When vanadium substituting for tungsten (next to 3 S and 3 Se) in trigonal W2SSe3 (space group P3m1) (sublattice concentration 1/8) is calculated with PBE+D3(BJ), the computed width of the largest electronic gap close to E_F is 0.634 eV and the computed electronic gap between occupied and empty levels is 0.000 eV.